{"formula": "Hf2IrAl5", "sg": "C2/m", "case": "on the lattice of Ti2IrAl5", "xc": "hybrid DFT (HSE06)", "calculated band gap [eV]": 0.00}